Q: What does r2SCAN give for the (10-10) surface of ZnPbF6 in R-3 (7.6 Å film)?
A: The electron affinity is 7.85 eV.

Task: estimate the PBEsol+D3(BJ) result for the (11-20) surface plane of trigonal InGaAlAs3 in P3m1 (8.2 Å slab).
Answer: electron affinity 3.90 eV

Task: estimate the PBEsol result for the (100) surface of MgTe in P42/mnm (11.6 Å film).
Answer: electron affinity 3.59 eV

Task: estimate the r2SCAN result for the (11-20) surface of Ga4AlAs4Sb in R3m (8.1 Å film).
Answer: electron affinity 3.95 eV